Calculated properties

an O vacancy in amorphous In-Zn oxide (In:Zn = 1:2), mean over 10 sites with 2 In + 2 Zn around the O site, Fermi level at the conduction band minimum, against ½O2 by HSE06 hybrid DFT (remark: a learned potential made the glass; not checked against measurements) => ΔE_f (charge +2) 2.45 eV